Computed values

Q: What does r2SCAN give for a Ga atom (neighbours O at 1.83, 1.84, 1.90 and 1.91 Å; nearest metal Zn at 2.97 Å; 2.79 Å from the defect) at interstitial H (charge 0; as H on metal; nearest metals Zn at 1.8 Å, Ga at 1.9 Å, Ga at 2.8 Å, Ga at 2.8 Å and Zn at 3.1 Å) in amorphous In-Ga-Zn-O (In:Ga:Zn = 1:3:2) (remark: a learned potential made the glass; this form is never the stable one in HSE06)?
A: The net s spin on the atom (in its PAW sphere) is -0.002 electrons, the net p spin on the atom (in its PAW sphere) is -0.003 electrons and the net d spin on the atom (in its PAW sphere) is 0.001 electrons.

Task: estimate the HSE06 on r2SCAN geometries result for an O atom (neighbours Ga at 1.85 Å (which has 4 O), Ga at 1.86 Å (3 O), Zn at 1.89 Å (4 O); 3.05 Å from the defect) at an O vacancy holding one H (charge 0; as H on metal; the missing O was bonded to 2 Ga and 2 Zn; nearest metals Zn at 1.8 Å, Zn at 2.2 Å, Ga at 2.7 Å, Ga at 3.1 Å and Ga at 3.4 Å) in amorphous In-Ga-Zn-O (In:Ga:Zn = 1:3:6) (remark: a learned potential made the glass; this form is never the stable one in HSE06).
Answer: net s spin on the atom (in its PAW sphere) 0.010 electrons and net p spin on the atom (in its PAW sphere) 0.058 electrons

Task: estimate the r2SCAN result for an O atom (neighbours Ga at 1.78 Å (which has 3 O), Ga at 1.89 Å (6 O), Zn at 1.95 Å (4 O); 3.06 Å from the defect) at an O vacancy (charge +1; the missing O was bonded to 2 Ga and 1 Zn; nearest metals Ga at 1.7 Å, Ga at 1.8 Å, Zn at 2.0 Å, In at 3.7 Å and Zn at 3.8 Å) in amorphous InGaZnO4 (remark: a learned potential made the glass; this form is never the stable one in HSE06).
Answer: net s spin on the atom (in its PAW sphere) 0.004 electrons and net p spin on the atom (in its PAW sphere) 0.047 electrons

Task: estimate the HSE06 on r2SCAN geometries result for an O atom (neighbours Ga at 1.84 Å (which has 3 O), Ga at 1.98 Å (5 O), Zn at 1.98 Å (4 O); 2.78 Å from the defect) at an O vacancy holding one H (charge 0; as H on metal; the missing O was bonded to 2 Ga and 1 Zn; nearest metals Ga at 1.6 Å, Ga at 2.0 Å, Zn at 2.2 Å, Ga at 3.3 Å and Ga at 3.5 Å) in amorphous Ga-Zn oxide (Ga:Zn = 1:1) (remark: a learned potential made the glass; it may ionize in a larger cell; this form is never the stable one in HSE06).
Answer: net s spin on the atom (in its PAW sphere) 0.009 electrons and net p spin on the atom (in its PAW sphere) 0.057 electrons

Task: estimate the r2SCAN result for an In atom (neighbours O at 2.11, 2.13, 2.13 and 2.19 Å; nearest metal In at 3.25 Å; 2.06 Å from the defect) with the most spin in its sphere at an O vacancy (charge +1; the missing O was bonded to 4 In; nearest metals In at 2.1 Å, In at 2.1 Å, In at 2.4 Å, In at 2.4 Å and Ga at 3.8 Å) in amorphous In-Ga-O with In:Ga = 2:1 (remark: a learned potential made the glass; it may ionize in a larger cell).
Answer: net s spin on the atom (in its PAW sphere) 0.058 electrons, net p spin on the atom (in its PAW sphere) 0.042 electrons and net d spin on the atom (in its PAW sphere) 0.010 electrons

Q: What does HSE06 on r2SCAN geometries give for a Ga atom (neighbours O at 1.82, 1.84 and 1.86 Å; nearest metal Ga at 3.00 Å; 1.66 Å from the defect) with the most spin in its sphere at an O vacancy (charge +1; the missing O was bonded to 1 In and 2 Ga; nearest metals Ga at 1.7 Å, In at 1.9 Å, Ga at 2.3 Å, Ga at 3.2 Å and Ga at 3.4 Å) in amorphous In-Ga oxide (In:Ga = 1:5) (remark: a learned potential made the glass; this form is never the stable one in HSE06)?
A: The net s spin on the atom (in its PAW sphere) is 0.076 electrons, the net p spin on the atom (in its PAW sphere) is 0.095 electrons and the net d spin on the atom (in its PAW sphere) is 0.017 electrons.

Task: estimate the r2SCAN result for a Ga atom (neighbours O at 1.87, 1.93, 1.94, 1.95 and 1.96 Å; nearest metal Ga at 2.87 Å; 2.9 Å from the defect) at interstitial H (charge 0; as unbonded H; nearest metals Ga at 2.6 Å, Ga at 2.9 Å, Ga at 2.9 Å, Ga at 2.9 Å and Ga at 3.0 Å) in amorphous-phase Ga2O3 (remark: a learned potential made the glass; the structure isn't a minimum in HSE06; this form is never the stable one in HSE06).
Answer: net s spin on the atom (in its PAW sphere) -0.001 electrons, net p spin on the atom (in its PAW sphere) -0.001 electrons and net d spin on the atom (in its PAW sphere) 0.000 electrons

Task: estimate the LAK on r2SCAN geometries result for a Ga atom (neighbours O at 1.81, 1.84, 1.85 and 1.89 Å; nearest metal Ga at 3.08 Å; 4.64 Å from the defect) at an O vacancy (charge +1; the missing O was bonded to 3 Ga; nearest metals Ga at 2.0 Å, Ga at 2.0 Å, Ga at 2.4 Å, In at 3.4 Å and Ga at 3.7 Å) in amorphous In-Ga-O with In:Ga = 1:1 (remark: a learned potential made the glass; it may ionize in a larger cell; this form is never the stable one in HSE06).
Answer: net s spin on the atom (in its PAW sphere) 0.006 electrons, net p spin on the atom (in its PAW sphere) 0.005 electrons and net d spin on the atom (in its PAW sphere) 0.001 electrons

Q: What does HSE06 on r2SCAN geometries give for an O atom (neighbours Ga at 1.85 Å (which has 4 O), Zn at 1.90 Å (4 O), Zn at 1.93 Å (3 O); 2.53 Å from the defect) with the most spin in its sphere at an O vacancy holding two H (charge +1; as two H on metals; the missing O was bonded to 1 In and 3 Zn; nearest metals Zn at 1.8 Å, Zn at 2.1 Å, In at 2.1 Å, Zn at 2.6 Å and Zn at 3.5 Å) in amorphous In-Ga-Zn-O (In:Ga:Zn = 1:1:2) (remark: a learned potential made the glass; this form is never the stable one in HSE06)?
A: The net s spin on the atom (in its PAW sphere) is 0.004 electrons and the net p spin on the atom (in its PAW sphere) is 0.119 electrons.

Q: What does r2SCAN give for an In atom (neighbours O at 2.06, 2.07, 2.08, 2.18 and 2.28 Å; nearest metal Ga at 3.27 Å; 4.31 Å from the defect) at an O vacancy (charge +1; the missing O was bonded to 2 In and 2 Zn; nearest metals Zn at 2.0 Å, In at 2.1 Å, In at 2.4 Å, Zn at 2.8 Å and In at 3.4 Å) in amorphous In-Ga-Zn oxide (In:Ga:Zn = 2:1:3) (remark: a learned potential made the glass; it may ionize in a larger cell; this form is never the stable one in HSE06)?
A: The net s spin on the atom (in its PAW sphere) is 0.004 electrons, the net p spin on the atom (in its PAW sphere) is 0.000 electrons and the net d spin on the atom (in its PAW sphere) is 0.000 electrons.

Task: estimate the HSE06 on r2SCAN geometries result for a Zn atom (neighbours O at 1.92, 1.95 and 2.01 Å; nearest metal Ga at 2.85 Å; 1.58 Å from the defect) at an O vacancy (charge +1; the missing O was bonded to 2 Ga and 1 Zn; nearest metals Zn at 1.6 Å, Ga at 1.7 Å, Ga at 3.1 Å, Ga at 3.3 Å and Ga at 3.3 Å) in amorphous Ga-Zn-O with Ga:Zn = 2:1 (remark: a learned potential made the glass; this form is never the stable one in HSE06).
Answer: net s spin on the atom (in its PAW sphere) 0.070 electrons, net p spin on the atom (in its PAW sphere) 0.060 electrons and net d spin on the atom (in its PAW sphere) 0.007 electrons

Task: estimate the HSE06 on r2SCAN geometries result for an O atom (neighbours Zn at 1.94 Å (which has 4 O), In at 2.05 Å (4 O), In at 2.15 Å (6 O), Zn at 2.42 Å (5 O); 2.96 Å from the defect) at an O vacancy (charge +1; the missing O was bonded to 3 In; nearest metals In at 2.2 Å, In at 2.2 Å, In at 2.4 Å, Zn at 3.2 Å and Zn at 3.4 Å) in amorphous In-Zn-O with In:Zn = 1:1 (remark: a learned potential made the glass; it may ionize in a larger cell; this form is never the stable one in HSE06).
Answer: net s spin on the atom (in its PAW sphere) 0.007 electrons and net p spin on the atom (in its PAW sphere) 0.046 electrons